Zn2NiTi3O9 in P-3, (10-13) surface by r²SCAN → surface energy γ 1.1 J m⁻²
Be7SiN6 in P42/nnm, (113) surface plane by r²SCAN → surface energy γ 0.8 J m⁻²
CsDyCdTe3 in Cmcm, (010) surface by r2SCAN+rVV10 → surface energy γ 0.3 J m⁻²
Ti3Ge in Cmcm, (110) surface plane by r²SCAN → surface energy γ 1.7 J m⁻²
GaTl2Mg5 in I4/mcm, (411) surface plane by r²SCAN → surface energy γ 0.6 J m⁻²
Sc2SiBSe in P-6m2, (10-12) surface by r²SCAN → surface energy γ 1.2 J m⁻²
InZnF3 in P63/mmc, (11-20) surface plane by r²SCAN → surface energy γ 0.3 J m⁻²
HfSc2B4N in R-3m, (01-15) surface plane by r²SCAN → surface energy γ 2.7 J m⁻²
In3Ir2RhZr3 in P-62m, (20-21) surface plane by r²SCAN → surface energy γ 1.6 J m⁻²
Ti2GeN in P63/mmc, (10-10) surface plane by r²SCAN → surface energy γ 1.5 J m⁻²
SiSe in Cmc21, (010) surface plane by r2SCAN+D4 → surface energy γ 0.2 J m⁻²
Sc6ZnN4 in I4/mmm, (114) surface plane by r²SCAN → surface energy γ 1.5 J m⁻²